First-principles data

At the r²SCAN level, TaTi3Pt2Al6 [P3m1] shows a reflectance R at λ = 589 nm of 53.78 %, a real part of the complex refractive index at 589 nm of 3.249, an extinction coefficient at 589 nm of 3.173, a real part of the complex refractive index at 193 nm of 1.734 and an extinction coefficient at 193 nm of 2.452.

At the BEEF-vdW level, a C_{As} center (site 1 of 2) in ordered NbAs0.25P0.75 [Cm, No. 8] (1/4 substitution) (remark: doubtful: it includes the strain energy of another functional's geometry) shows an energy of substitution of 1.8 eV.

According to OFR2, a neutral v_{Ga} center (next to 2 Ga and 10 Sc) in ordered Sc3.5Ga1.5N [Cmmm, No. 65] (24-atom supercell) has a DOS near EF (about ±0.4 eV) of 0.601 states/eV per atom.

According to GGA-PBEsol, a F_{O} center in FrAsTeO6 [P312, No. 149] (1/18 substitution) (remark: doubtful: the cell isn't fully relaxed) has a total spin moment per cell of 1 Bohr magnetons and a largest atomic spin magnetic moment of 0.173 Bohr magnetons.

At the r²SCAN level, Ca3Mg4Sc [P4/mmm] shows a formation energy from the elements of -0.1 eV per atom.

At the HSE level, the (111) surface of Ca2RuH6 (calcium ruthenium hydride) [Fm-3m, No. 225] (4.1 Å thick) shows an EA of 0.8 eV.

According to r²SCAN, a neutral v_{Pd} center (site 2 of 5) in intermetallic Pd12Ag3Cu [P4/mmm, No. 123] (32-atom supercell) has an average outward displacement of the defect's nearest neighbors of -0.019 Å and a greatest distance moved by any host atom of 0.030 Å.

According to GGA-PBEsol, a neutral v_{Cu} center (next to 5 Al, 2 Cu and 3 Pt) in intermetallic Pt2Cu3Al4 [P2/m, No. 10] (36-atom supercell, elemental reference states) has a formation enthalpy of 0.4 eV.